First-principles data

According to DFT (LDA), an atomically thin sheet of monoclinic IrPS3Se (C2/m) (1-layer-thick film) has an ionization potential of 5.79 eV.
At the hybrid DFT (HSE06) level, a (11-20) slab of rhombohedral BaReF6 (R-3m) (thickness t = 7.5 Å) shows an ionization potential of 7.08 eV.
According to TM, the (100) surface of ScZrTaO6 (P42nm) (7.2 Å film) has an ionization potential of 7.53 eV.
At the HISS level, the (11-20) surface of BiGaO3 (R-3) (5.2 Å film) shows an ionization potential of 7.76 eV.
According to optB88-vdW, a (100) slab of tetragonal In4GaP5 (I-4) (thickness t = 18.3 Å) has an ionization potential of 4.56 eV.
According to MS-PBEl, a (11-20) slab of rhombohedral CaHgBr2 (R-3m) (thickness t = 18.7 Å) (remark: doubtful: the cells may differ in a second way, such as a distortion that only some of them made, so their differences needn't come from the stated change) has an ionization potential of 4.17 eV.
At the HISS level, a (101) slab of tetragonal BaCaPb (P4/nmm) (thickness t = 13.3 Å) shows an ionization potential of 3.89 eV.
At the DFT (r2SCAN) level, a (11-20) slab of hexagonal LiTaO2 (P63/mmc) (thickness t = 4.3 Å) shows an ionization potential of 3.21 eV.